compound, space group, case, functional, result
Mg6NiPtPd4, I4/mmm, +1.6% uniaxial strain along [001], DFT (PBEsol), min. optical phonon freq. at Γ (imag. as negative) 81.53 cm⁻¹
Ti₂GaSb₃, P-4m2, at the lattice parameters of Zr₂GaSb₃, PET-OMAD-S (machine-learned potential), min. optical phonon freq. at Γ (imag. as negative) 40.29 cm⁻¹
BaTiN₂, P4/nmm, -, WC, min. optical phonon freq. at Γ (imag. as negative) 82.96 cm⁻¹
TiMoInC, P6₃mc, -, PET-OMat-S (machine-learned potential), min. optical phonon freq. at Γ (imag. as negative) 62.63 cm⁻¹
Tl2PdHgF6, C2/m, -, DFT (r2SCAN), min. optical phonon freq. at Γ (imag. as negative) 28.51 cm⁻¹; mean electronic dielectric constant ε_∞ 3.815; long-wavelength refractive index n_∞ averaged over polarisation directions 1.953
Nb₃VSi₂C₂, P3m1, -, SevenNet-0 (machine-learned potential), min. optical phonon freq. at Γ (imag. as negative) 78.65 cm⁻¹
InGa₂AlO₆, R-3, "+1.5% biaxial strain in (0001), no Poisson relaxation", DFT (r2SCAN), min. optical phonon freq. at Γ (imag. as negative) 115.0 cm⁻¹; mean electronic dielectric constant ε_∞ 3.801; long-wavelength refractive index n_∞ averaged over polarisation directions 1.950; double refraction (n_e − n_o) -0.171
scheelite LuVO₄, -, +1.5% shear deformation between [100] and [001], DFT (PBEsol), min. optical phonon freq. at Γ (imag. as negative) 110.7 cm⁻¹; mean electronic dielectric constant ε_∞ 5.339; long-wavelength refractive index n_∞ averaged over polarisation directions 2.311
Hf2Ge, I4/mcm, +0.5% uniaxial strain along [110], DFT (PBEsol), min. optical phonon freq. at Γ (imag. as negative) 93.62 cm⁻¹
LuScIn, P4/nmm, -, DFT (PBEsol), "min. optical phonon freq. at Γ (imag. as negative) 55.79 cm⁻¹; ρ_ab (phonon-limited, 300 K) 98.58 micro-ohm cm; phonon-limited electrical resistivity ρ_c at room temperature 192.9 micro-ohm cm; electron-phonon coupling constant λ 0.676; electron MFP at room temperature 2.179 nm"
Cu2GaBS4, I-4, -, LC-ωPBE, min. optical phonon freq. at Γ (imag. as negative) 93.13 cm⁻¹
In₅GaAs₃P₃, P3m1, -, DFT (PBEsol), "min. optical phonon freq. at Γ (imag. as negative) 30.61 cm⁻¹; orientation-averaged phonon thermal conductivity at room temperature 17.65 W/(m·K); lattice thermal conductivity perpendicular to the c axis at room temperature 19.63 W/(m·K); isotopically pure lattice thermal conductivity κ_pure at room temperature, averaged over x, y and z 17.73 W/(m·K)"
Sn₃As₂SeS₅, P1, "+1% biaxial strain in (010), no Poisson relaxation", PET-OMAD-S (machine-learned potential), min. optical phonon freq. at Γ (imag. as negative) 44.29 cm⁻¹
CuAlI₄, I-4, -, DFT (PBEsol), "min. optical phonon freq. at Γ (imag. as negative) 38.44 cm⁻¹; orientation-averaged phonon thermal conductivity at room temperature 0.472 W/(m·K); lattice thermal conductivity perpendicular to the c axis at room temperature 0.378 W/(m·K); isotopically pure lattice thermal conductivity κ_pure at room temperature, averaged over x, y and z 0.472 W/(m·K)"
NiTe₂, Pnnm, -, PET-OMat-S (machine-learned potential), min. optical phonon freq. at Γ (imag. as negative) 74.20 cm⁻¹
KYSSe, R3m, -, DFT (r2SCAN), min. optical phonon freq. at Γ (imag. as negative) 105.1 cm⁻¹